DFT results

At the a learned potential, quasi-harmonic to first order, on a structure that the potential relaxed and DFT didn't level, Cr2WO6 (space group #162) shows a thermal expansion along c at 300 K by a learned potential of 5.2 10⁻⁶/K.

At the r²SCAN level, Pr3Ru3I (space group #189) shows a density of 6.74 g/cm³, an energy above competing phases of 64 meV/atom and a states at Fermi level of 0.79 per eV per atom.

According to r2SCAN+U, CsCoI3 (space group Pm-3m) has a volume of 37.5 Å³ per atom.

According to PBE+D3, NH4PCl4 (space group P21) has a formation energy of -0.70 eV per atom.

According to r²SCAN, (H3O)BeAsO4 (space group #1) has a density of 2.92 g/cm³, an energy above competing phases of 41 meV/atom and a cohesive energy of 4.28 eV/atom.

At the r²SCAN level, SrCaGe (space group #62) shows a density of 3.63 g/cm³, an energy above competing phases of -42 meV/atom and a cohesive energy of 3.31 eV/atom.

According to r²SCAN, BiSbAs2 (space group R3m) has a calculated band gap of 0.00 eV.

At the HSE06 level, CsTcBr3 (space group Pm-3m) shows a calculated least direct gap of 2.99 eV and a density of 4.55 g/cm³.